DFT (PBEsol) gives Li3AuH4O4 [Cm] a volume of 8.9 Å^3/atom. DFT (LDA) predicts that Nb2Si3C4Ge [R3m] has a volume of 12.7 Å^3/atom.